DFT results

We ran DFT-PBEsol on Zr2HgN (Cmcm) and found that its density of states within about 0.2 eV of the Fermi energy is 0.519 states/eV per atom, its isotropic shear modulus μ (Hill approximation) is 69.77 GPa, its aggregate Young's modulus Y (VRH) is 182.0 GPa, its Poisson's ratio from the Hill-averaged bulk and shear moduli is 0.304, its speed of sound (longitudinal, polycrystalline) is 4.962 km/s and its S-wave velocity of the polycrystalline material is 2.633 km/s.
We ran DFT-PBEsol on Mo2IrSi3 (P4/mmm) and found that its density of states within about 0.2 eV of the Fermi energy is 0.610 states/eV per atom, its isotropic shear modulus μ (Hill approximation) is 63.18 GPa, its aggregate Young's modulus Y (VRH) is 174.5 GPa, its C11 is 304.1 GPa, its C12 is 235.8 GPa and its C13 is 190.1 GPa.
When Zr4ZnInN2 (P-6m2) is calculated with DFT (LDA), the density of states within about 0.2 eV of the Fermi energy is 0.364 states/eV per atom.
When MgYRh4 (F-43m) is calculated with DFT-PBEsol, the density of states within about 0.2 eV of the Fermi energy is 0.809 states/eV per atom, the isotropic shear modulus μ (Hill approximation) is 70.71 GPa, the aggregate Young's modulus Y (VRH) is 186.6 GPa, the C11 is 240.2 GPa, the C12 is 138.6 GPa and the C44 is 88.28 GPa.
When Sr2NaLaIr (P4/mmm) is calculated with AM05, the density of states within about 0.2 eV of the Fermi energy is 0.608 states/eV per atom.
We ran TPSS on MnNi2Al (Fm-3m) and found that its density of states within about 0.2 eV of the Fermi energy is 0.665 states/eV per atom, its average vF is 4.342 10⁵ m/s, its spin polarization near EF is -36.36 % and its largest on-site spin moment is 3.393 μB.
When W3Rh5 (Amm2) is calculated with r2SCAN+SOC, the density of states within about 0.2 eV of the Fermi energy is 0.764 states/eV per atom.
We ran rev-vdW-DF2+SOC on PtCoNi2Si2 (P4mm) and found that its density of states within about 0.2 eV of the Fermi energy is 0.581 states/eV per atom.